First-principles data

| Crystal | Case | Method | Remark | Energy of dissociation at 0 K [eV] |
|---|---|---|---|---|
| gas-phase dissociation AlMe2(hfac)⁺ → AlMe2⁺ + hfac | hfac: hexafluoroacetylacetonato | ωB97M-V//ωB97X-D3(BJ) | not checked against measurements | 3.24 |
| gas-phase dissociation PhNHMe⁺ → C6H6N⁺ (SMILES [NH]c1ccccc1) + CH3 | parent molecule: N-methylaniline | ωB97M-V//ωB97X-D3(BJ) | not checked against measurements | 3.76 |
| gas-phase dissociation Y(EtCp)2⁻ → Y(EtCp)⁻ + EtCp | - | ωB97M-V//ωB97X-D3(BJ) | not checked against measurements; spin-contaminated | 4.05 |
| Fe(O2CH)⁻(g) → Fe(g) + O2CH⁻(g) | - | ωB97M-V//ωB97X-D3(BJ) | not checked against measurements | 1.27 |
| the gas-phase dissociation SbOCl⁺ → SbCl⁺ + O | - | ωB97M-V//ωB97X-D3(BJ) | not checked against measurements | 2.80 |
| the gas-phase dissociation 2-C4F6⁺ → CF3CC⁺ (rearranged) + CF3 | parent molecule: hexafluoro-2-butyne | ωB97M-V//ωB97X-D3(BJ) | not checked against measurements | 3.24 |
| the gas-phase dissociation YI2(OH)⁺ (rearranged) → YI(OH) + I⁺ | - | ωB97M-V//ωB97X-D3(BJ) | not checked against measurements; includes a large, rough spin-orbit shift | 5.49 |
| dissociation of gas-phase GeCl2I⁺ into GeClI⁺ and Cl | - | ωB97M-V//ωB97X-D3(BJ) | not checked against measurements | 3.34 |
| F atom loss from gas-phase WHF2⁻ to give WHF⁻ | - | ωB97M-V//ωB97X-D3(BJ) | not checked against measurements; a ground state's spin is unsure | 5.83 |
| dissociation of IrO2⁻ into IrO and O⁻ in the gas phase | - | ωB97M-V//ωB97X-D3(BJ) | not checked against measurements; unsure, as CCSD(T) disagrees; includes a large, rough spin-orbit shift; a ground state's spin is unsure | 7.26 |
| gas-phase dissociation Ni(dmap)2⁻ → Ni(dmap)⁻ + dmap | dmap: 1-dimethylamino-2-propoxo | ωB97M-V//ωB97X-D3(BJ) | not checked against measurements; the double hybrid and the other functionals disagree; a ground state's spin is unsure | 4.41 |
| gas-phase dissociation Mo(CO)2(PMe3)⁺ → Mo(CO)2 + PMe3⁺ | - | ωB97M-V//ωB97X-D3(BJ) | not checked against measurements; a ground state's spin is unsure | 3.73 |